AlTaO4 [Pbcn]; DFT (r2SCAN); depth of the self-trapped hole's level 2.06 eV; hole self-trapping energy 0.704 eV
CdAg4Si2S7 [Cc]; DFT (r2SCAN); electronic permittivity by r2SCAN 5.96
Zr2LuN3 [C2/m], neutral point defect V_N, N-rich regime; DFT (r2SCAN); formation energy 4.05 eV
BaGdO2 [R-3m], (10-17) surface; r²SCAN+rVV10; work function 2.46 eV
Ba8Sr7ZrO32 [P1]; DFT (r2SCAN); shear modulus 31 GPa; Young's modulus 81 GPa
Mg2Cd2Te3Se [C2], neutral Se vacancy; r²SCAN+rVV10; change of the net moment by a vacancy 0.00 μB
double perovskite barium indium niobate; hybrid DFT (HSE06); theoretical band gap 5.12 eV
olivine-type HoNaGeO4; hybrid DFT (HSE06) (remark: 4f levels left out); theoretical least direct gap 5.65 eV
Fe4Si [I4/m]; DFT (r2SCAN); density 7.19 g/cm³; energy above competing phases 61 meV/atom; cohesive energy 4.79 eV/atom; states at Fermi level 0.47 per eV per atom
Cu3Mg2Y3 [Cmcm], (023)-oriented surface, slab: large; learned potential, on a structure that it relaxed and DFT didn't; adsorption energy of Cl by a learned potential, on a structure that it relaxed and DFT didn't -3.33 eV; adsorption energy of OH by a learned potential, on a structure that it relaxed and DFT didn't -2.80 eV; adsorption energy of Cl less that of OH by a learned potential, on a structure that it relaxed and DFT didn't -0.533 eV
AlScY [P63/mmc], (11-24)-oriented surface; DFT (r2SCAN); surface energy 1.18 J/m2
orthorhombic calcium titanate [Pnma]; r²SCAN+rVV10, averaged at 300 K; mean hole mass 3.00 mₑ
MgSi64 [P-43m], spin polarisation off; DFT (r2SCAN); formation energy 0.04 eV/atom
Pd3Cu3Ga2 [P-4m2]; DFT (r2SCAN); theoretical band gap 0.00 eV
Ba2Ir3O8 [C2/m]; r²SCAN+rVV10 (remark: the magnetic order is undecided); largest atomic moment 0.30 μB; magnetisation 0.06 T
Sc3CO2 [Immm]; DFT (r2SCAN); elongation of the equilibrium shape 1.01; flatness of the equilibrium shape 1.075; mean surface energy of the equilibrium shape 1.37 J/m²; formation energy of a 5 nm particle -2.416 eV per atom; sphericity of the equilibrium shape 0.83
MgV2O6 (magnesium metavanadate) [Pnma]; DFT (r2SCAN); shear modulus 36 GPa; Young's modulus 98 GPa
Au4Pd7Dy [P-1], (12-2)-oriented surface; RPBE; work function 4.56 eV
HfTaRe2 [Fm-3m], (110) surface; BEEF-vdW, on RPBE's structures; adsorption energy of H by BEEF-vdW -0.94 eV
Ti6Ga2O [P-3m1], (20-21) surface; DFT (r2SCAN) (remark: on (20−21), next to Ga and Ti); energy of H2's fragments side by side in r2SCAN -1.68 eV
BaPd2As2 [I4/mmm], (114) surface; DFT (r2SCAN); work function 3.77 eV
PtCaGe [Pnma], neutral point defect V_Ca; DFT (r2SCAN); change of the net moment by a vacancy 0.00 μB
Ni2Si3 [Pnma]; DFT (r2SCAN); mean energy of a set of vacancies 0.94 eV
RhFeSb6 [C2/m]; DFT (r2SCAN); density 7.46 g/cm³; energy above competing phases 26 meV/atom; cohesive energy 3.37 eV/atom; states at Fermi level 0.08 per eV per atom
ScBiO4 [P2/c]; hybrid DFT (HSE06) (remark: with spin-orbit coupling); energy above competing phases 64 meV/atom
GaS2 [P-1]; r²SCAN+rVV10; bulk modulus 26 GPa
AlPt2Tb [Pnma]; DFT (r2SCAN); bulk modulus 112 GPa
Al2Sr3As4 [C2/c]; DFT (r2SCAN); shear modulus 30 GPa; Young's modulus 74 GPa
Ag8Cd3Zn12Ga8SnS32 [P1]; r²SCANh; theoretical band gap with spin-orbit coupling 2.05 eV; density 4.48 g/cm³; energy above competing phases 26 meV/atom
FeSbSe [P21/c]; hybrid DFT (HSE06); theoretical least direct gap 1.43 eV; theoretical band gap with spin-orbit coupling 1.15 eV
PX-phase lead titanate; DD-r²SCANH with spin-orbit coupling; excess of the least direct gap over the band gap by DD-r2SCANH 0.00 eV
monoclinic tungsten dioxide [P21/c]; r²SCAN+U (remark: the magnetic order is undecided); magnetic moment 0.00 μB/atom